At the r²SCAN molecular dynamics level, the W PKA in tungsten selenide WSe2 (2H polytype, bonded to 6 Se, 150-atom cell at 0 K, at r2SCAN+rVV10's lattice, kicked along [-1 0.5 0.5 0.29], 24° from pointing at a bonded neighbour, on a line that passes 1.0 Å from the Se atom 2.3 Å ahead) (remark: not checked against measurements; from the kinematics of one head-on collision with a free atom) shows a threshold H ion energy for any lasting displacement damage of 1580 eV, a threshold He ion energy for any lasting displacement damage of 410 eV, a threshold B ion energy for any lasting displacement damage of 163 eV, a threshold F ion energy for any lasting displacement damage of 101 eV, a threshold Ar ion energy for any lasting displacement damage of 58.3 eV and a threshold As ion energy for any lasting displacement damage of 41.6 eV.

At the r²SCAN molecular dynamics level, the Sb PKA in gallium antimonide GaSb (F-43m) (bonded to 4 Ga, 144-atom cell at 0 K, kicked along [-0.2 -1 -0.57], 29° from pointing at a bonded neighbour, on a line that passes 1.3 Å from the Ga atom 2.3 Å ahead) (remark: not checked against measurements; from the kinematics of one head-on collision with a free atom) shows a threshold H ion energy for any lasting displacement damage of 421 eV, a threshold He ion energy for any lasting displacement damage of 111 eV, a threshold B ion energy for any lasting displacement damage of 45.7 eV, a threshold F ion energy for any lasting displacement damage of 29.3 eV, a threshold Ar ion energy for any lasting displacement damage of 18.4 eV and a threshold As ion energy for any lasting displacement damage of 14.5 eV.